crystal & symmetry & method & result \\
\hline
BC$_{2}$LiO$_{6}$ & I-42d & DFT-r2SCAN & magnetic moment 0.00 Bohr magnetons per atom \\
CdO$_{2}$Zn & P-4m2 & DFT-HSE06 & computed smallest valence-to-conduction band separation at the same k-point 1.45 eV \\
HfN$_{5}$NiY$_{3}$ & C2/m & DFT-r2SCAN & cell volume per atom 12.8 Å^3/atom \\
N$_{27}$Sc$_{10}$Ti$_{13}$ & C2/m & DFT-r2SCAN & rigidity modulus 132 GPa; elastic modulus (E) 322 GPa \\
Bi$_{3}$F$_{4}$I$_{3}$Te & P3m1 & r2SCAN+rVV10 & magnetic moment 0.00 Bohr magnetons per atom \\
MgTe & R3m & r2SCAN+rVV10 & rigidity modulus 14 GPa; elastic modulus (E) 37 GPa \\
FIrO$_{3}$ & P-1 & r2SCAN+rVV10 & density 6.93 g/cc; E$_{compound}$ − E$_{competing}$ phases 39 meV atom⁻¹; cohesive energy of the solid 4.26 eV per atom; electronic density of states at the Fermi level N(E$_{F}$) 0.40 per eV per atom \\
Mn$_{2}$O$_{6}$SiSn & I2$_{1}$2$_{1}$2$_{1}$ & r2SCAN+U+rVV10 & cell volume per atom 11.5 Å^3/atom \\